When SnSi2GeO8 [No. 5] (+3.6% [010] uniaxial strain, lateral dimensions fixed) is calculated with LDA, the calculated direct gap E_g,dir is 3.310 eV.
We ran PBE on cubic BaSnO3 (-1.5% equibiaxial strain in (111)) and found that its strain energy is 6.535 meV/atom and its average in-plane stress (tensile positive) is -4.585 GPa.
When Sn4C3Ge [No. 156] (+1.5% biaxial strain in (11-20), no Poisson relaxation) is calculated with PET-MAD-S 1.6 (machine-learned potential), the strain energy is 6.061 meV/atom and the average in-plane stress (tensile positive) is 3.360 GPa.
We ran MACE-MPA-0 (machine-learned potential) on Ba2AlTaO6 [Fm-3m] and found that its bulk modulus K is 160 GPa.
When SnSi3 [P3m1] is calculated with GFN1-xTB (tight binding), the average volume per atom is 24 Å³ per atom.
When Fe5Ge2Si [No. 55] is calculated with PBE, the average volume per atom is 12 Å³ per atom.
Measurements on SrTiO3 (Pm-3m) find a = 3.905 Å (perovskite, 298 K) and a density of 5.12 g/cm³ (tausonite, cubic perovskite). When cubic SrTiO3 [Pm-3m] is calculated with LDA, the a is 3.862 Å, the ρ is 5.291 g/cm^3, the average nearest-neighbor distance ⟨d_NN⟩ is 2.091 Å, the shortest Sr nearest-neighbour distance is 2.731 Å and the maximum first-shell bond length around strontium is 2.731 Å.
We ran HSE06 on Mg3SeTe2 [No. 44] and found that its calculated band-gap energy is 3.0 eV.
When 2H-WSSe (-2% equibiaxial strain in (0001)) is calculated with PBE+D3(BJ), the m_e* is 0.42 m_e.
When Pd3In2AlI2 [No. 119] is calculated with PBE, the near-Fermi-level density of states (DOS, window half-width ≈ 0.2 eV) is 0.274 states/eV per atom.
When Li2FeO3 [No. 12] (-2% equibiaxial strain in (001)) is calculated with PBEsol, the maximum first-shell bond length around lithium is 2.101 Å and the out-of-plane strain ε_⊥ for the (001) orientation is 1.041 %.
When a two-dimensional (2D) nanosheet of CaSnF2I2 is calculated with r2SCAN (remark: doubtful), the E_vac − E_CBM is 3.6 eV.
When TaPtTe4 [No. 10] is calculated with PBE, the near-Fermi-level density of states (DOS, window half-width ≈ 0.2 eV) is 0.603 states/eV per atom.
When HfVO4 [Pmmn] (at 8 GPa) is calculated with PBEsol, the maximum local spin moment is 1.073 μ_B.
We ran rev-vdW-DF2 on HgS [No. 63] and found that its near-Fermi-level density of states (DOS, window half-width ≈ 0.4 eV) is 0.378 states/eV per atom.
When Ti4Co5Ni [No. 123] (-1% equibiaxial strain in (110)) is calculated with PBEsol, the out-of-plane strain ε_⊥ for the (110) orientation is 0.824 %.